Simulation summary

r2SCAN gives NbMoSi4 (C2/m) a mean distance from the Nb site to its 10 nearest neighbours of 2.670 Å.